r²SCAN+rVV10 run on Sr3SbAs (P21/c) finished: magnetic moment per atom = 0.00 μB/atom
GGA-PBEsol run on orthorhombic ReHf3 (Immm), (013) surface finished: specific surface energy = 2.17 J/m2
HSE run on rhombohedral BiScO3 (bismuth scandate) (R3c) finished: theoretical smallest direct band-gap energy Eg,dir = 4.28 eV
r²SCAN run on rhombohedral Zr5Ga2N3 (R-3m) finished: magnetic moment per atom = 0.00 μB/atom